Simulation summary

compound; system; functional; remark; C 1s core ionization energy (relative to the vacuum level of the surface with no adsorbate, calibrated using one experimental peak) [eV]
clean α-Al₂O₃(0001); C atom (bonded to O and Co, and to O of the surface) of intact adsorbed dicobalt hexacarbonyl tert-butylacetylene, at a coverage of 0.73/nm²; PBEsol ΔSCF on r2SCAN+rVV10 geometries; "its lab check passed, but had no case like this; a bond of the surface opens; less sure, as electrons probably drifted into a level that the hole pulls down"; 293.23